Simulation summary

LAK on r²SCAN geometries run on amorphous In-Ga-O with In:Ga = 2:1, In atom (bonded to 5 O; 3.37 Å from the defect) at interstitial H (charge -1; as H on metal; nearest metals Ga at 1.7 Å, In at 1.9 Å, Ga at 3.0 Å, In at 3.2 Å and In at 3.4 Å) (remark: such values missed their lab check, which had only other elements; a learned potential made the glass; the structure isn't a minimum in HSE06; usually not the lowest form at this charge) finished: ¹¹⁵In nuclear quadrupole coupling constant (C_Q) = 117 MHz
r²SCAN with semicore states run on amorphous In-Ga-Zn oxide (In:Ga:Zn = 3:2:1), In atom (bonded to 6 O at 2.11 to 2.37 Å), defect-free, quenched sample 6 (remark: such values missed their lab check, which had only other elements; a learned potential made the glass) finished: ¹¹⁵In nuclear quadrupole coupling constant (C_Q) = 219 MHz